Calculations on an S atom (bonded to H and C, and to Hf of the surface) of intact adsorbed MeSH on fluorinated monoclinic HfO2(-111) surface (18.3 F/nm²) (adsorbed at a surface density of 0.76 × 10¹⁴ per cm²) with HSE06 ΔSCF on r²SCAN+rVV10 geometries (remark: its lab check passed, but had no case like this; the surface is metastable, as it has a lower form; a bond of the surface opens) yield a core-level S 2p3/2 binding energy (from the vacuum level of the adsorbate-free surface, calibrated to one measured line) of 170.10 eV.